Ba3SrZn2W2O12 (#160), Li_Zn defect, crystallographic site 3a located at 0, 0, 0.63
functional: r²SCAN with HSE06 band edges
no. of unpaired e⁻ (charge +2): 1
no. of unpaired e⁻ (charge +1): 0.00
no. of unpaired e⁻ (charge -1): 0.00

HfZrO4 (HZO) (#7), La_Hf–Al_Hf, ordered alloy
functional: HSE06
remark: the host may rearrange around Al_Hf–La_Hf(+1); the host may rearrange around La_Hf(+1)
association energy (Al_Hf× + La_Hf• ⇌ (Al_Hf-La_Hf)•, > 0 is attractive): 1.45 eV

Mg2CdSeS2 (#36), V_S defect
functional: r²SCAN+rVV10 with HSE06 band edges
remark: further charges may be stable
photoluminescence linewidth at 300 K for recombination of a valence-band hole with the defect in charge state +1: 0.59 eV

NdBi2O4Cl (#123), (001) facet, terminated by half a layer of Cl, with Bi beneath, from the bulk band edges
functional: HSE06
remark: 4f levels left out
electron affinity (EA): 5.24 eV

NiNb3S6 (P6322), neutral S vacancy, S-rich
functional: r²SCAN
formation energy: 3.40 eV

Sr2YSbO6 (P21/c), La on Sr's site, in the growth that favours it most
functional: r²SCAN with HSE06 band edges
energy of defect formation with the Fermi level at the gap centre: -0.24 eV

2H-tungsten diselenide, V_Se–O_Se
functional: HSE06
association energy (E_F at the VBM, > 0 is attractive): 0.24 eV
association energy (E_F at midgap, > 0 is attractive): 0.24 eV
association energy (E_F at the CBM, > 0 is attractive): 0.25 eV
association energy (neutral defects, > 0 is attractive): 0.24 eV

LaAuAl (#62), (100) facet, La-terminated, with Al beneath
functional: r²SCAN
surface formation energy: 1.13 J/m²

NaMoSbO5 (#14), (110) facet, O-terminated, with O, O, Mo and MoSbO beneath, from the bulk band edges
functional: HSE06
electron affinity (EA): 4.02 eV

La9In3C2 (P-3m1), (0001) surface, ending in La3In over C
functional: r²SCAN
surface formation energy: 0.72 J/m²

Cu2Al2Se3S (#5), V_S defect
functional: HSE06
ε(0/+2) − E_v: 0.38 eV
E_c − ε(0/+2): 2.08 eV
ε(−1/0) − E_v: 1.77 eV
E_c − ε(−1/0): 0.69 eV
ε(−2/−1) − E_v: 2.28 eV
E_c − ε(−2/−1): 0.18 eV

InGaZnO4 (IGZO) (#10), Si_Ga–F_O, ordered alloy
functional: PBE0
association energy (F_O• + Si_Ga• ⇌ (F_O-Si_Ga)••, > 0 is attractive): -0.31 eV

NdMnPO (#129), (102) facet, MnO-terminated, with P beneath
functional: r²SCAN
surface formation energy: 0.93 J/m²

VO2 (vanadium dioxide) (#29), (100) facet, O-terminated, with O and V beneath, from the bulk band edges
functional: r²SCAN+U
electron affinity (EA): 6.89 eV

orthorhombic bismuth vanadate, vanadium on the Bi site
functional: HSE06
ε(−2/−1) − E_v: 3.61 eV
E_c − ε(−2/−1): 0.12 eV

Ge (germanium), Ag_i migration, q=+1
functional: r²SCAN
migration energy for three-dimensional diffusion: 0.25 eV

BeZnSi2As4 (I-4), interstitial H
functional: HSE06
ε(−1/+1) − E_v: 0.89 eV
E_c − ε(−1/+1): 0.87 eV

MgHgTe2 (#160), (01-18) facet, MgHgTe2-terminated, with MgHgTe2 beneath
functional: r²SCAN+rVV10
average surface energy: 0.35 J/m²
average isotropic surface stress (positive = tensile): 0.3 N/m

tetragonal magnesium orthotitanate, Ti_i defect
functional: HSE06
remark: further charges may be stable
ε(0/+1) − E_v: 5.21 eV
E_c − ε(0/+1): 0.02 eV

Co4Ga3Al (#123), (100) facet, terminated by half a layer of Co, with Ga3Al beneath
functional: r²SCAN
surface formation energy: 2.45 J/m²

Sr2FeRuO6 (#12), (20-1) facet, terminated by half a layer of Fe, with SrO2 beneath, from the bulk band edges
functional: r²SCAN+U
valence band maximum below the vacuum level: 4.01 eV

4H-silicon carbide (#186), F_i–S_C
functional: r²SCAN
ε(+1/+3) − E_v: -0.37 eV
ε(0/+1) − E_v: 2.38 eV
ε(−1/0) − E_v: 2.69 eV

Cs4PbO4 (#14), (100) facet, CsO-terminated, with Cs beneath
functional: r²SCAN+rVV10
calculated band gap at the surface: 2.41 eV

La2Rh6B (#225), (110) facet, terminated by half a layer of Rh, with La2Rh2B beneath
functional: r²SCAN
Rh surface-atom displacement along the outward normal, referenced to the slab center: -0.40 Å